Simulation summary

| crystal | symmetry | system | theory | result |
|---|---|---|---|---|
| Ag16ScGa15Se24S8 | P1 | (110) surface | r²SCAN | surface energy γ 0.40 J m⁻² |
| Na2CdSnS4 | I-4 | - | r2SCAN+rVV10 | density 3.26 g/cm^3; formation energy with respect to competing phases 51 meV atom⁻¹; cohesive energy 3.35 eV/atom |
| Bi₂O₂S | Pnnm, orthorhombic | Zr(Bi) center | r2SCAN, against HSE06's band edges | deepest defect transition level, from the nearer of the VBM and CBM 0.37 eV |
| ErAgW2O8 | C2/m | - | r²SCAN | high-frequency dielectric constant ε_∞ (r2SCAN) 4.52 |
| Fe₃Ni₃B₂ (101) surface | P2₁, monoclinic | - | r²SCAN | WF 4.56 eV |
| ZnBeSi₂N₄ | I4̄, tetragonal | - | HSE06 | N_v*K* (electrons, HSE06) 1.1; HSE06 conduction-band effective mass in the light-mass direction 0.36 mₑ; m_e* (HSE06, heaviest direction) 0.65 mₑ; smallest HSE06-calculated vertical energy difference between the electron band and the next band near the CB edge 1.2 eV; assured Fermi surface complexity factor for electrons from HSE06 1.1; assured m*_DOS,e (HSE06) 0.44 mₑ |
| SrZn₂O₃ | Pmn2₁, orthorhombic | - | HSE06 | enthalpy of formation -1.89 eV/atom |
| perovskite SrRhO₃ | Pnma, orthorhombic | - | r²SCAN | average volume per atom 12.1 Å³ per atom |
| CdIn₄Sb₄S (302̄) surface | Cm, monoclinic | - | r2SCAN+rVV10 | surface energy γ 0.54 J m⁻² |
| Ta₅₄B | P4/mmm, tetragonal | without spin polarization | r²SCAN | density 16.49 g/cm^3; cohesive energy 7.93 eV/atom; N(E_F) 1.166 per eV per atom |
| spinel ZnAl₂S₄ | - | - | r2SCAN+rVV10 | net magnetic moment μ 0.00 μB per atom |
| InSiTe3 | R-3 | - | HSE06 with spin-orbit coupling | theoretical E_g 1.09 eV |
| rock-salt ScO | - | - | r²SCAN | net magnetic moment μ 0.00 μB per atom |
| Y₇TaPd₄₀Sn₈ | I4/mmm, tetragonal | - | r²SCAN | average volume per atom 17.8 Å³ per atom |
| Hf₃InN (011) surface | Cmcm, orthorhombic | - | r²SCAN | surface energy γ 1.83 J m⁻² |
| CsCl-type RuAl (310) surface | - | - | r²SCAN | surface energy γ 2.71 J m⁻² |